UMgLi2S4 (space group #10) by r²SCAN -> m_e* at 2° from a 1.9 m_0, effective electron mass in the b direction 2.5 m_0, electron effective mass at 2° from the normal to the ab plane 23 m_0